First-principles data

When Co (space group No. 225) (sheared along [1-10] on (111), cell otherwise free to relax) is calculated with GGA-PBEsol, the Co–Co distance for the most elongated Co–Co neighbor pair under 0% shear strain is 2.452 Å, the Co–Co distance for the most elongated Co–Co neighbor pair under 1.4% shear strain is 2.465 Å, the Co–Co distance for the most elongated Co–Co neighbor pair under 3.5% shear strain is 2.486 Å, the Co–Co distance for the most elongated Co–Co neighbor pair under 7% shear strain is 2.525 Å, the Co–Co distance for the most elongated Co–Co neighbor pair under 10.5% shear strain is 2.567 Å and the Co–Co distance for the most elongated Co–Co neighbor pair under 12.2% shear strain is 2.590 Å.

When CoAl (space group Pm-3m) (under a constant hydrostatic pressure of 4 GPa, in tension along [100], other stresses relaxed, stress and strain counted from the hydrostatic state) is calculated with r²SCAN (remark: run without spin, though a magnetic state lies lower at the highest stress; past the first instability in r2SCAN), the length of the most stretched Co–Co bond at 57.5% tensile strain is 4.413 Å, the length of the most stretched Co–Co bond at 60% tensile strain is 4.483 Å, the length of the most stretched Co–Co bond at 62.5% tensile strain is 4.553 Å, the length of the most stretched Co–Co bond at 65% tensile strain is 4.623 Å, the length of the most stretched Co–Co bond at 67.5% tensile strain is 4.693 Å and the length of the most stretched Co–Co bond at 70% tensile strain is 4.763 Å.